formula & system & method & remark & Zr(film)–C(electrode) contacts per unit interface area [per nm²] & shortest Zr(film)–C(electrode) distance [Å] & average Zr–C contact length (Zr in the film, C in the electrode) [Å] & Zr(film)–Ta(electrode) contacts per unit interface area [per nm²] & shortest Zr(film)–Ta(electrode) distance [Å] & average Zr–Ta contact length (Zr in the film, Ta in the electrode) [Å] \\
\hline
short-circuited TaC(111)/ZrO$_{2}$(001)/TaC(111) capacitor with a polar Pca2_1 film and C-terminated electrodes & 8 cation planes thick, rock-salt TaC strained to fit the film, abrupt single-domain model, polarization counted from cubic fluorite, at the interface that the polarization points away from & r²SCAN+rVV10 & not checked against measurements; an electrode reconstructed & 7.5 & 2.18 & 2.42 & 15.0 & 3.39 & 3.84 \\